Computed values

Calculations on beta′-MoO3 [P21/c] (+4.5% shear strain between [010] and [001]) with DFT (r2SCAN) yield a shortest distance from Mo to its first shell of neighbours of 1.719 Å and a longest distance from Mo to its first shell of neighbours of 2.290 Å.